Simulation summary

formula & theory & remark & energy of the singlet relative to the triplet [kJ/mol] \\
\hline
gaseous RhOCl(CO)2 & PW6B95-D3(BJ)//ωB97X-D3(BJ) & the singlet is spin-contaminated, so the true gap may be twice this & 28.9 \\